- hexagonal NbB2, biaxially strained by +0.8% in the (10-10) plane: PBEsol+SOC N(E) within ~0.2 eV of EF 0.342 states/eV per atom, mean Fermi speed 8.183 10⁵ m/s, E(ε) − E(0) 2.323 meV/atom, ⟨σ∥⟩ (tension positive) 5.097 GPa
- BaAgZn2Ga [Imm2, orthorhombic], at a pressure of 1 GPa: DFT-LDA N(E) within ~0.2 eV of EF 0.492 states/eV per atom
- CaLaPd2As2 [P-3m1, trigonal], uniaxial strain ε = +2.4% along [11-20]: OFR2 N(E) within ~0.2 eV of EF 0.313 states/eV per atom
- Y2SbO2 [I4/mmm, tetragonal]: WC N(E) within ~0.2 eV of EF 0.134 states/eV per atom
- CuTiP2 [P4/nmm, tetragonal], in the CuZrP2 lattice: HSE06 hybrid DFT (remark: doubtful: the average over energy may be far from the value at the Fermi level itself, and can even change the other way) N(E) within ~0.2 eV of EF 0.296 states/eV per atom
- Ti2CAs [R3m, rhombohedral]: HSE06 hybrid DFT N(E) within ~0.2 eV of EF 0.457 states/eV per atom, mean Fermi speed 5.017 10⁵ m/s
- L12 Al3Y [Pm-3m, cubic]: TM N(E) within ~0.2 eV of EF 0.302 states/eV per atom, mean Fermi speed 8.036 10⁵ m/s
- RuPdSi [F-43m, cubic]: HSE06 hybrid DFT N(E) within ~0.2 eV of EF 0.570 states/eV per atom, mean Fermi speed 6.300 10⁵ m/s
- TiSeTe [C2/m, monoclinic], in the HfSeTe lattice: r2SCAN+rVV10 N(E) within ~0.2 eV of EF 0.301 states/eV per atom
- WMo8 [I4/mmm, tetragonal], biaxially strained by +3.6% in the (100) plane: AM05 N(E) within ~0.2 eV of EF 0.654 states/eV per atom
- CuSnBi [P63mc, hexagonal], at a pressure of 4 GPa: r2SCAN meta-GGA N(E) within ~0.2 eV of EF 0.398 states/eV per atom
- ZnZrIrNi [F-43m]: DFT (PBEsol) N(E) within ~0.2 eV of EF 0.629 states/eV per atom, mean Fermi speed 4.347 10⁵ m/s, second-order elastic constant C11 175.5 GPa, second-order elastic constant C12 195.8 GPa, second-order elastic constant C44 72.78 GPa
- Ge2SSeTe2 [Imm2, orthorhombic]: DFT (PBEsol) N(E) within ~0.2 eV of EF 0.549 states/eV per atom
- Zr3SiSe [Cmcm, orthorhombic], biaxially strained by +2.4% in the (001) plane, cell otherwise fixed: vdW-DF-cx N(E) within ~0.2 eV of EF 0.677 states/eV per atom
- TiZnGa [P-6m2, hexagonal]: DFT-LDA N(E) within ~0.2 eV of EF 0.417 states/eV per atom, mean Fermi speed 3.581 10⁵ m/s
- CaIrRh [Imma, orthorhombic], in the SrIrRh lattice: WC N(E) within ~0.2 eV of EF 1.070 states/eV per atom
- VSn2S5Se [P3m1]: r2SCAN+D3(BJ) N(E) within ~0.2 eV of EF 0.174 states/eV per atom, spin polarisation in the vicinity of the Fermi level 87.17 %, largest on-site spin moment 1.335 Bohr magnetons
- ScCdAu4 [F-43m, cubic]: WC N(E) within ~0.2 eV of EF 0.622 states/eV per atom
- La4Hg3Zn [P4/mmm], at 8 GPa: HISS N(E) within ~0.2 eV of EF 0.770 states/eV per atom
- TiWSe2Te2 [P3m1], on the lattice of NbWSe2Te2: rVV10 N(E) within ~0.2 eV of EF 0.362 states/eV per atom
- AuGeAs2 [C2/m, monoclinic], at a pressure of 20 GPa: DFT (PBEsol) N(E) within ~0.2 eV of EF 0.377 states/eV per atom
- FeCoAl2 [Fm-3m, cubic], at a pressure of 15 GPa: HSE06 hybrid DFT N(E) within ~0.2 eV of EF 0.239 states/eV per atom, mean Fermi speed 8.142 10⁵ m/s
- Sc3Pd2Ni [P4/mmm, tetragonal]: r2SCAN meta-GGA N(E) within ~0.2 eV of EF 0.577 states/eV per atom
- ZrCu6Al [P4/mmm], on the lattice of ZrNi6Al: DFT (PBEsol) N(E) within ~0.2 eV of EF 0.549 states/eV per atom